DFT results

Compound & Symmetry & Method & Remark & Formation energy [eV per atom] \\
\hline
ZnHgSSe & P3m1 & DFT (PBEsol) & - & -0.43 \\
HfV3N4 & Cmmm & DFT (PBEsol) & doubtful: it includes the strain energy of another functional's geometry & -1.32 \\